Calculated properties

Crystal, Space group, Case, Functional, Remark, E_form [eV]
Nb5WC3N3, P3m1, "neutral C monovacancy (site 1 of 3), 48-atom cell, from the pure elements", optB88-vdW, doubtful: it includes the strain energy of another functional's geometry, 1.33
LaZnAl, Imm2, "neutral La vacancy (site 2 of 2), 24-atom cell, from the pure elements", HSE06 hybrid DFT, doubtful: it includes the strain energy of another functional's geometry, 3.03
glaserite-type Rb3LuP2O8, -, "neutral P monovacancy, 42-atom cell, from the pure elements", r2SCAN+D4, -, 12.73
TaNb6In, Pm-3, "neutral antisite Nb on the Ta sublattice, 32-atom cell, from the pure elements", r2SCAN meta-GGA, -, 0.15
Sr2Au2Al, Fdd2, "neutral antisite Al on the Au sublattice, 30-atom cell, from the pure elements", BLYP, doubtful: it includes the strain energy of another functional's geometry, 1.15
Ca4RhAg3, R-3m, "neutral Ag monovacancy (next to 3 Ag, 8 Ca and 3 Rh), 32-atom cell, from the pure elements", DFT (PBEsol), -, 0.45
Cd5HgSSe5, R3, "neutral interstitial H atom, 24-atom cell, from the pure elements", DFT-LDA, doubtful: it includes the strain energy of another functional's geometry, 1.15
In4Ga3P2As5, R3m, "neutral antisite As on the P sublattice (site 1 of 2), 42-atom cell, from the pure elements", DFT (PBEsol), -, -0.06
Sc4IrPd3, P4/mmm, "neutral Sc vacancy (next to 8 Pd and 6 Sc), 32-atom cell, from the pure elements", PET-OMAD-S (machine-learned potential), -, 2.49
PdAgF4, P21/c, "neutral interstitial Pd, 24-atom cell, from the pure elements", r2SCAN meta-GGA, -, 1.24
SnSi15, P3m1, "neutral Si monovacancy (site 5 of 15), 64-atom cell, Si-rich", DFT (PBEsol), "doubtful: the cell, or its vacuum, may be too small for this result", 2.61
BaMg11Zn, P-1, "neutral Zn-on-Mg antisite (next to 2 Ba, 9 Mg and 1 Zn), 26-atom cell, from the pure elements", r2SCAN meta-GGA, -, -0.01
YPtAu2, I-4m2, "neutral antisite Y on the Au sublattice (site 2 of 2), 36-atom cell, from the pure elements", r2SCAN+SOC, doubtful: it includes the strain energy of another functional's geometry, -0.24
SrZn2InGa, I4mm, "neutral Zn monovacancy, 25-atom cell, from the pure elements", SOGGA, doubtful: it includes the strain energy of another functional's geometry, 0.98
Ga3Al3As2Sb4, Pm, "neutral Al monovacancy (site 3 of 3), 24-atom cell, from the pure elements", DFT (PBEsol), doubtful, 2.27
PtCu3Al, R3m, "neutral Cu monovacancy (next to 3 Al and 9 Cu), 35-atom cell, from the pure elements", r2SCAN+SOC, doubtful: it includes the strain energy of another functional's geometry, 1.21